At the r2SCAN+rVV10 level, the tetragonal (P42/nmc) phase of Hf0.5Zr0.5O2 doped with Mg on 3.12% of cation sites, with 1.56% of the O sites vacant for charge compensation (in-plane lattice fixed to the polar phase's (001) plane at -1% biaxial strain, most stable orientation of this phase, one Zr16Hf15MgO63 special quasirandom structure) (remark: this method missed its lab check) shows an energy above the polar Pca2_1 film of 38.3 meV per formula unit.

According to LDA, vacancy-compensated Al-doped HfO2 in the antipolar Pbca structure, 6.25% Al on cation sites, 1.56% V_O on O sites (in-plane lattice fixed to the polar phase's (001) plane at -1% biaxial strain, most stable orientation of this phase, one Hf30Al2O63 special quasirandom structure) (remark: not checked against measurements) has an energy above the polar Pca2_1 film of -8.3 meV per formula unit.

At the HSE06 on r2SCAN+rVV10 geometries level, silicon-doped HfO2, monoclinic P21/c polymorph, 6.25% cation-site doping (in-plane lattice fixed to the polar phase's (001) plane at +1% biaxial strain, most stable orientation of this phase, one Hf30Si2O64 special quasirandom structure) (remark: not checked against measurements; the polar phase is strongly distorted) shows an energy above the polar Pca2_1 film of -60.3 meV per formula unit.

According to HSE06 on r2SCAN+rVV10 geometries, vacancy-compensated Sc-doped Hf0.5Zr0.5O2 in the antipolar Pbca structure, 6.25% Sc on cation sites, 1.56% V_O on O sites (in-plane lattice fixed to the polar phase's (111) plane at -1% biaxial strain, most stable orientation of this phase, one Hf15Zr15Sc2O63 special quasirandom structure) (remark: not checked against measurements) has an energy above the polar Pca2_1 film of -10.6 meV per formula unit.